Computed values

Formula & Space group & Functional & Remark & Excess enthalpy over a mechanical mixture of Pmm2 PbSnSeTe and Pmm2 PbSnSTe [meV atom⁻¹] \\
\hline
Pb2Sn2SeSTe2 & Pmm2 & DFT-PBEsol & doubtful: the cell and its end members may not have kept one structure & 5.834 \\